* CsCl-type YZn: LDA density of states within about 0.2 eV of the Fermi level 1.168 states/eV per atom, mean Fermi velocity 2.840 10⁵ m/s
* FeIrNi2 (space group P-3m1): PBE Drude plasma energy (along c) 3.453 eV, resistivity times mean free path, ρλ (mean over directions) 7.615 10⁻¹⁶ Ω m², resistivity times mean free path, ρλ (in the basal plane) 6.071 10⁻¹⁶ Ω m², resistivity times mean free path, ρλ (along c) 15.50 10⁻¹⁶ Ω m²
* PtPdFe2 (space group Pmmm, no. 47): WC net magnetic moment 1.65 μB per atom
* InGaSeTe (space group Fmmm): SevenNet-0 (machine-learned potential) formation energy -0.41 eV per atom
* Hg2PbP2 (space group P-4m2, no. 115): PET-MAD-S 1.6 (machine-learned potential) shear modulus (Hill average) 16.25 GPa, Young's modulus (Hill average) 44.99 GPa, elastic constant C11 94.94 GPa, elastic constant C12 48.42 GPa, elastic constant C13 49.17 GPa, elastic constant C33 99.46 GPa
* HfSnS4 (space group P-3m1, no. 164), in the unit cell of HfSnSe4: PBE+D3(BJ) mean distance to the nearest neighbour 2.600 Å, mean distance from the S site to its 3 nearest neighbours 2.600 Å
* NbSn3S8, free-standing 2D crystal, both in-plane lattice constants changed by +0.5%: PBE work function 5.92 eV
* Pb2TiRuO6 (space group Pmm2, no. 25): PBE density of states within about 0.2 eV of the Fermi level 0.362 states/eV per atom, spin polarisation near the Fermi level 21.43 %, largest spin moment on one atom 0.523 μB